When hexagonal Mg3La3Tl2Ga (P-6, hexagonal) is calculated with PBE+D3(BJ), the density of states N(E) averaged over approximately EF ± 0.4 eV is 0.495 states/eV per atom.